{"compound": "hexagonal Ti", "space_group": "P63/mmc, hexagonal", "system": "close-packed step edges (alternating A/B) on the (0001) face, stepped (01-14) face without reconstruction, monolayer steps, 5.0 Å terrace width, two alternating step edges averaged", "method": "LDA on rescaled PBEsol geometries", "remark": "such dipoles came out smaller than the few measured ones", "step-edge dipole p_step per unit cell along the step (positive if the work function drops) [D]": 0.315}
{"compound": "monoclinic HfZrO4", "space_group": "Pc, monoclinic", "system": "N at the O position (N_O), polar orthorhombic polymorph, (001) planes occupied alternately by hafnium and zirconium, defect of net charge -1 at the oxygen position 2.12 to 2.24 Å from 2 Hf and 2.15 to 2.26 Å from 2 Zr", "method": "r²SCAN", "Bader charge of one O atom 2.8 Å from the defect center [e]": -1.32, "Bader charge of one O atom 2.9 Å from the defect center [e]": -1.32, "Bader charge of one O atom 3.2 Å from the defect center [e]": -1.33, "Bader charge of one O atom 3.4 Å from the defect center [e]": -1.33, "q_Bader(O) averaged over 2 atoms 3.5 Å from the defect center [e]": -1.34, "Bader charge of one O atom 3.7 Å from the defect center [e]": -1.33}
{"compound": "bare TiN(100) slab", "system": "bis(ethylbenzene)molybdenum adsorbed on a full inhibitor layer of butanethiol (bound by BuSH → C4H9S* + ½ H2; 5.6 per nm²), 1.78 nm² surface unit cell", "method": "r2SCAN+rVV10", "remark": "not checked against measurements; a structure isn't fully relaxed; its electronic state is in doubt; the reference layer relaxed to a lower form", "adsorption energy of the intact molecule, negative when bound [eV]": -0.59}
{"compound": "clean Si0.5Ge0.5(001)-2×1", "system": "reaction SiH2Cl2(g) → SiHCl2* + H* (dissociative adsorption) at the two atoms of one dimer (bare Si and bare Si), 2.46 nm² cell", "method": "transition-state theory on rev-vdW-DF2//r2SCAN+rVV10", "remark": "r2SCAN+rVV10 missed its lab check on barriers; one random arrangement of the alloy", "log₁₀ of the first-order rate constant for reaction from the adsorbed state, in s⁻¹, at 800 °C": 10.7, "log₁₀ of the first-order rate constant for reaction from the adsorbed state, in s⁻¹, at 1000 °C": 10.9}
{"compound": "the gas-phase dissociative ionization e⁻ + EtPO3H2 → CH2P(O)(OH)2 + CH3⁺ + 2 e⁻", "system": "parent molecule: ethylphosphonic acid", "method": "PBE0-D3(BJ)//ωB97X-D3(BJ)", "remark": "not checked against measurements", "thermochemical threshold at 0 K [eV]": 13.77}
{"compound": "nitrogen vacancy (V_N) in the vicinity of the Si4O5N2/Si(001) interface", "system": "1.0 Å deep in the a-Si4O5N2 layer measured from interface 2, bonded to 3 Si", "method": "TASK", "remark": "one site in one model; one charge is only metastable; the defect moves or rebonds away from this site; the same calculation in HSE06 missed its lab check", "trap energy ET − EV for the 0/-1 transition, referenced to the Si valence band [eV]": 1.09}
{"compound": "[Cd(C6H4O2)(H2O)3] in water", "system": "distorted square pyramidal, singlet, ligand bound by 2 phenolic O; ligand, in any protonation state: catecholate", "method": "B3LYP-D4/C-PCM with no outer waters", "largest harmonic wavenumber [1/cm]": 3827}
{"compound": "NH2⁻ + VO(NH2)2 fragmentation channel in DEA to gaseous VO(NH2)3", "method": "PBE0-D3(BJ)//ωB97X-D3(BJ)", "remark": "not checked against measurements", "thermochemical threshold at 0 K [eV]": 2.43}
{"compound": "Si2H6(ads) on Si-terminated TiSi2(111), C54 phase", "method": "r2SCAN+rVV10//rev-vdW-DF2", "remark": "the same calculation in rev-vdW-DF2 missed its lab check; some starts fell apart, so it may be short-lived", "chemisorption or physisorption energy (negative if bound) [eV]": -0.60, "formation energy relative to SiH4(g) and H2(g) [eV]": -0.48}
{"compound": "amorphous In-Ga-Zn-O (In:Ga:Zn = 4:1:1)", "system": "O atom (neighbours Ga at 1.86 Å (which has 4 O), Zn at 2.12 Å (4 O), In at 2.16 Å (5 O), Zn at 2.18 Å (4 O); 2.54 Å from the defect) at an O vacancy (charge +2; the missing O was bonded to 1 In, 1 Ga and 2 Zn; nearest metals In at 2.3 Å, Zn at 2.4 Å, Zn at 2.5 Å, Ga at 3.1 Å and Zn at 3.2 Å), spectrum broadened by 1 eV, photon energies calibrated using the experimental ZnO peak", "method": "r2SCAN with half a core hole", "remark": "such values missed their lab check; a learned potential made the glass; includes a lasting rearrangement of the glass", "oxygen K-edge XAS onset (0.25 Mb cross-section threshold) [eV]": 531.82, "intensity-weighted mean energy of the O K-edge absorption (528–548 eV) [eV]": 538.53, "position of the only O K-edge absorption peak [eV]": 536.0}
{"compound": "gas-phase reaction e + SiCl2Br → SiCl2 + Br⁺ + 2e", "method": "CCSD(T)//ωB97X-D3(BJ)", "remark": "not checked against measurements", "thermochemical threshold at 0 K [eV]": 13.74}
{"compound": "antipolar o-HfO2 (Pbca) with 3.12% Sr cation substitution compensated by 1.56% vacancies on the O sublattice", "system": "epitaxially strained to the (001) plane of the polar phase at +3% biaxial strain, in its own lowest-energy orientation, single Hf31SrO63 SQS", "method": "HSE06 on r2SCAN+rVV10 geometries", "remark": "not checked against measurements", "calculated band gap (counting any defect levels) [eV]": 5.8}
{"compound": "p-OSG (SiCOH) with 2 CH3 per 3 Si (cell composition Si27C18O45H54)", "system": "one Xe atom, at the limiting aperture of a single model cell, centered 2.45 Å from the closest atom of the undeformed glass, with a nearest contact of 2.88 Å from diffusant Xe to network H", "method": "r2SCAN on r2SCAN+rVV10 geometries", "remark": "not checked against measurements; the glass is a bond-switching model; the top is approximate, as no saddle converged", "permeation barrier (highest point on the lowest-barrier path through the glass, relative to the free gas) [eV]": 0.10, "activation energy for diffusion, from the most stable site to the top of the easiest path through the glass [eV]": 0.20}
{"compound": "P21/c Hf0.5Zr0.5O2 with 6.25% of the cations replaced by Ce", "system": "epitaxially strained to the (001) plane of the polar phase at +1% biaxial strain, in its own lowest-energy orientation, single Hf15Zr15Ce2O64 SQS", "method": "r2SCAN+rVV10", "cell angle beta [°]": 98.8, "volume per cation [Å³]": 35.27, "average in-plane stress (positive = tensile, negative = compressive) [GPa]": 3.3}
{"compound": "N2 over Ru(0001) partly covered by a (2×2) O adlayer of one-quarter monolayer in hcp threefold hollows", "system": "molecular adsorption, coverage 0.99 nm⁻²", "method": "rev-vdW-DF2", "remark": "not checked against measurements", "E_slab+ads − E_slab − E_ads,free [eV]": -0.85}
{"compound": "aqueous conversion of [Cu(HO2)2(H2O)3] (square pyramidal, doublet, ligand bound by 2 O, protonated at O ×2) to [Cu(HO2)2(H2O)2] (square planar, doublet, ligand bound by 2 O, protonated at O ×2)", "system": "balanced by liquid water; ligand, in any protonation state: peroxide", "method": "ωB97M-V/SMD//B3LYP-D4 with no outer waters", "remark": "not checked against measurements", "standard Gibbs free energy change at 25 °C [kJ mol⁻¹]": 0.7}
{"compound": "Al at the Σ13 (510)[001] STGB in bcc Mo", "system": "one segregated atom for every 0.76 nm² of boundary", "method": "RPBE", "remark": "the same calculation in r2SCAN missed its lab check", "energy change on moving the solute from a substitutional site in bulk Mo to the most stable segregation site [eV]": -0.27}
{"compound": "alpha-quartz SiO2", "space_group": "P3221, trigonal", "system": "Al–Al defect pair (Al_Si–Al_Si), charge -1, spin 1/2, about C1 symmetry, nucleus: Si with 4 O at 1.58 to 1.62 Å, 3.92 Å from the atom with the most spin", "method": "DD-PBE0 on HSE06 geometries", "spin density integrated over the atom's Voronoi cell [electrons]": 0.000}
{"compound": "c-BP", "system": "Sn at the B position (Sn_B), 1E20 defects/cc, defect charge +1, free-carrier scattering off", "method": "r2SCAN + T-matrix and Boltzmann transport", "remark": "this method missed its lab check on dopants that give free carriers", "phonon thermal conductivity at 300 K with the defect's mass mismatch but unchanged force constants [W/(m·K)]": 138, "lattice thermal conductivity at 300 K with defect scattering from force-constant changes only [W/(m·K)]": 270}
{"compound": "cubic ZrN", "space_group": "Fm-3m, cubic", "system": "H bound to the N vacancy, nearest neighbors of H: 6 Zr", "method": "r2SCAN+rVV10 on rescaled r2SCAN geometries", "remark": "not checked against measurements", "interstitial H–vacancy binding energy without zero-point correction (positive = attractive) [eV]": 1.91, "vacancy trap binding energy for the hydrogen interstitial (attraction positive, r2SCAN ZPVE included) [eV]": 2.01}
{"compound": "amorphous In-Zn oxide (In:Zn = 5:1)", "system": "O atom (bonded to 4 In; 2.62 Å from the defect) at interstitial H (charge +1; as a hydroxyl; nearest metals In at 2.4 Å, In at 2.5 Å, In at 2.6 Å, In at 2.8 Å and In at 3.3 Å)", "method": "r²SCAN", "remark": "such values missed their lab check; a learned potential made the glass", "¹⁷O quadrupolar coupling constant C_Q [MHz]": 1.63, "electric-field-gradient (EFG) asymmetry η": 0.72}
{"compound": "gas-phase reaction WCl6 + SiH4 → WHCl5 + SiH3Cl", "method": "ωB97M-V", "remark": "not checked against measurements", "enthalpy of activation, ΔH‡, at T = 298 K for a single step, with separated reactants as the zero of enthalpy [kJ mol⁻¹]": 85.3, "apparent Gibbs free energy barrier of the single step at 298 K and 1 bar, relative to infinitely separated reactants [kJ mol⁻¹]": 120, "apparent Gibbs free energy barrier of the single step at 500 K and 1 bar, relative to infinitely separated reactants [kJ mol⁻¹]": 145, "apparent Gibbs free energy barrier of the single step at 700 K and 1 bar, relative to infinitely separated reactants [kJ mol⁻¹]": 168, "entropy of the transition state relative to the separated reactants at 298 K and 1 bar, single step [J/(mol K)]": -118}
{"compound": "amorphous In-Ga-Zn-O (In:Ga:Zn = 3:1:2)", "system": "Zn atom (bonded to 4 O; 3.30 Å from the defect) at interstitial H (charge -1; as H on metal; nearest metals Ga at 1.6 Å, Zn at 2.1 Å, In at 3.1 Å, Zn at 3.2 Å and In at 3.3 Å)", "method": "r²SCAN", "remark": "such values missed their lab check; a learned potential made the glass; usually not the lowest form at this charge; includes a lasting rearrangement of the glass", "nuclear quadrupole coupling constant C_Q of ⁶⁷Zn [MHz]": -7.3, "electric-field-gradient (EFG) asymmetry η": 0.89}
{"compound": "one CH4 molecule on free-standing nanoporous monolayer h-BN (one six-atom ring removed, 6 rim atoms each terminated by one H)", "system": "in its physisorption well on the way out", "method": "r2SCAN+rVV10", "center-of-mass distance from the midplane of the sheet [Å]": 2.75, "COM-to-defect-center distance projected onto the sheet plane [Å]": 0.19, "molecular Bader charge [e]": 0.00, "shortest distance from the molecule's H to the sheet's H [Å]": 2.54, "shortest H(molecule)–B(sheet) distance [Å]": 3.12, "longest C-H bond length in the molecule [Å]": 1.091}